First-principles data

DFT (r2SCAN) predicts that tetragonal HfNb5WN7 (I4mm) has a density of 10.15 g cm⁻³, a mean nearest-neighbour distance of 2.194 Å, a unit cell dimension a of 3.088 Å, a length of lattice vector c of 31.75 Å and a W-site bond length averaged over the 6 nearest neighbours of 2.213 Å.
DFT (LDA) gives Mo3GaC2 (P63/mmc) (remark: doubtful: it includes the strain energy of another functional's geometry) an E_f of -0.10 eV atom⁻¹.
MACE-MPA-0 (machine-learned potential) gives tetragonal HfIrFeB2 (I-4m2) an E_f of -0.60 eV atom⁻¹.
vdW-DF-cx gives rhombohedral vanadium diselenide (R3m) (at 0.5 GPa) a DOS within ~0.2 eV of E_F of 0.432 states/eV per atom, a mean magnitude of the group velocity on the Fermi surface of 1.972 10⁵ m/s, a spin polarization near the Fermi level of -56.61 % and a maximum site-projected spin moment of 0.976 μ_B.
DFT (LDA) predicts that HfTiO4 (Pm) has a volume per atom of 9.9 Å³ per atom.
DFT (r2SCAN) predicts that Rb2UBr6 (Fm-3m) (remark: doubtful) has a DOS within ~0.2 eV of E_F of 0.935 states/eV per atom and a spin polarization near the Fermi level of 100 %.
DFT (r2SCAN) predicts that tetragonal ZrGe5As8 (I-4) has a volume per atom of 22.4 Å³ per atom.
hybrid DFT (HSE06) predicts that orthorhombic PbSnMgTe3 (Imm2) has a volume per atom of 31.1 Å³ per atom.
PBEsol+D3(BJ) gives rhombohedral ordered Cd0.375Zn0.625Te (R3m) a computed direct band gap of 0.933 eV.
evGW0@PBEsol gives triclinic C10H6I6N2O2 (P-1) a computed energy gap of 2.89 eV.
DD-r2SCANH gives orthorhombic ordered AlP0.625As0.375 (Amm2) a computed direct band gap of 2.440 eV.
SCAN gives tetragonal CsKSe (P4/nmm) an E_f of -1.28 eV atom⁻¹.
DFT (r2SCAN) gives tetragonal Ba2TiSnO6 (P4/mmm) (P4/mmm order with 67% unlike pairs) a volume per atom of 13.5 Å³ per atom.
DFT (LDA) predicts that triclinic C2H8ClNOGe (P-1) (at 1.5 GPa) has a conduction-band effective mass of 1.10 m₀.
hybrid DFT (HSE06) gives tetragonal CuIn2SbSe2 (I-4m2) (on the lattice of CuIn2AsSe2) a computed energy gap of 0.44 eV.
hybrid DFT (HSE06) gives cubic Ba2GaNbO6 (Fm-3m) a computed direct band gap of 4.960 eV.